Computed values

At the r2SCAN on HSE06 geometries level, Mo on Hf's site in monoclinic HfO2 [P21/c] (charge +1, spin 1/2, about C1 symmetry, nucleus: Hf with 7 O at 2.03 to 2.24 Å, 3.29 Å from the atom with the most spin) (remark: hardly checked against measurements for such a metal; the isotropic part lacks core polarization) shows an isotropic hyperfine coupling constant of ¹⁷⁷Hf of 9.08 MHz and a ¹⁷⁷Hf anisotropic hyperfine parameter b (A∥ = a + 2b) of 0.47 MHz.